Simulation summary

The (11$\bar{2}$0) surface plane of GaIrCaBa in R3m, No. 160 (6.5 Å thick film) was studied in HSE06, where its N(E) within ~0.2 eV of E$_{F}$ equals 0.656 states/eV per atom.
The (100) surface plane of AlFe$_{3}$ in I4/mmm, No. 139 (8.0 Å thick film) was studied in HSE06 (remark: doubtful: the run may have ended in a false, metastable or unconverged electronic or spin state), where its N(E) within ~0.2 eV of E$_{F}$ equals 0.266 states/eV per atom and its spin polarization around the Fermi energy equals -0.81 %.
Within r2SCAN, the (110) surface plane of GaFe$_{2}$Ti in Fm$\bar{3}$m, No. 225 (6.1 Å thick film) is found to have a N(E) within ~0.2 eV of E$_{F}$ of 0.701 states/eV per atom, a spin polarization around the Fermi energy of -32.85 % and a maximum site-projected spin moment of 2.573 μ_B.
The (010) surface plane of Al$_{2}$AuTi$_{3}$ in Cmmm, No. 65 (17.6 Å thick film) was studied in r2SCAN, where its N(E) within ~0.2 eV of E$_{F}$ equals 1.068 states/eV per atom.
The (100) surface plane of InPt$_{2}$Ca$_{2}$ in C2/c, No. 15 (14.5 Å thick film) was studied in HSE06, where its N(E) within ~0.2 eV of E$_{F}$ equals 0.401 states/eV per atom.
Within PBEsol, the (100) surface plane of Ir$_{2}$NpSi$_{2}$ in P4/nmm, No. 129 (4.1 Å thick film) (remark: not the ground state) is found to have a N(E) within ~0.2 eV of E$_{F}$ of 1.517 states/eV per atom, a spin polarization around the Fermi energy of 79.27 % and a maximum site-projected spin moment of 3.189 μ_B.
The (10-10) surface of BaRh2In in P63/mmc (8.0 Å film) was studied in HISS, where its N(E) within ~0.2 eV of E$_{F}$ equals 0.448 states/eV per atom.
AgSb2Te4 in R-3m was studied in HSE06+D3(BJ), where its N(E) within ~0.2 eV of E$_{F}$ equals 0.374 states/eV per atom.
An isolated sheet of Ta$_{2}$Te$_{2}$Se in C2/m, No. 12 (2L) was studied in HSE06+D3(BJ), where its N(E) within ~0.2 eV of E$_{F}$ equals 0.266 states/eV per atom.
Within r2SCAN, the (001) surface plane of NiTi$_{2}$ in I4/mmm, No. 139 (14.4 Å thick film) is found to have a N(E) within ~0.2 eV of E$_{F}$ of 0.890 states/eV per atom, a spin polarization around the Fermi energy of 17.64 % and a maximum site-projected spin moment of 1.246 μ_B.
Within LDA, the (10$\bar{1}$1) surface plane of Zr$_{2}$Mg in C2/m, No. 12 (13.7 Å thick film) is found to have a N(E) within ~0.2 eV of E$_{F}$ of 0.949 states/eV per atom.
A (100) slab of InAg$_{2}$Mg$_{2}$ (approximately 8 Å thick, indexed in the ordered unit cell, with Au on the outermost Ag sites) was studied in HSE06, where its N(E) within ~0.2 eV of E$_{F}$ equals 0.346 states/eV per atom.
Within TM, the (100) surface of Co3Ni in Pmmn (11.9 Å film) is found to have a N(E) within ~0.2 eV of E$_{F}$ of 0.757 states/eV per atom, a spin polarization around the Fermi energy of -65.94 % and a maximum site-projected spin moment of 1.797 μ_B.
Within r²SCAN+rVV10, Al$_{2}$ZnSc$_{3}$ in P4/mmm, No. 123 is found to have a N(E) within ~0.2 eV of E$_{F}$ of 0.466 states/eV per atom.
The (101) surface plane of GaNb$_{4}$Sb$_{2}$ in I4/mcm, No. 140 (8.9 Å thick film) was studied in PBEsol, where its N(E) within ~0.2 eV of E$_{F}$ equals 0.689 states/eV per atom.
Within HSEsol, the (110) surface plane of NiLaCa$_{2}$ in P4mm, No. 99 (10.0 Å thick film) is found to have a N(E) within ~0.2 eV of E$_{F}$ of 0.608 states/eV per atom.